DFT results

| formula | space group | functional | remark | elastic Debye temperature [K] |
|---|---|---|---|---|
| HfZrGe2O8 | I-4m2 | DFT (PBEsol) | - | 540.2 |
| tetragonal magnesium indium gallium telluride (MgInGaTe₄) | No. 82 | r2SCAN meta-GGA | - | 180.6 |
| monoclinic intermetallic Mn₂Fe | No. 15 | r2SCAN meta-GGA | - | 646.6 |
| trigonal YBiO₂S | No. 156 | DFT (PBEsol) | - | 357.2 |
| cubic intermetallic CaAl₂La | No. 225 | DFT (PBEsol) | - | 326.1 |
| tetragonal lithium zinc gallium sulfide (LiZn₂GaS₄) | No. 121 | DFT (PBEsol) | - | 345.8 |
| rhombohedral cesium gold hydride (CsAuH₂) | No. 166 | DFT (PBEsol) | doubtful: it relaxed to a cell whose proportions differ from the given one's by over 8% | 61.51 |
| rhombohedral GaSiP | No. 160 | r2SCAN meta-GGA | - | 503.8 |
| hexagonal intermetallic NbPt₃ | No. 194 | DFT (PBEsol) | - | 327.4 |
| orthorhombic strontium silver tin germanide (SrAg₂SnGe) | No. 44 | DFT (PBEsol) | - | 247.7 |
| tetragonal intermetallic Ti₂MoNi | No. 123 | DFT (PBEsol) | - | 360.1 |
| hexagonal YScCO | No. 186 | HSE06 hybrid DFT | - | 538.8 |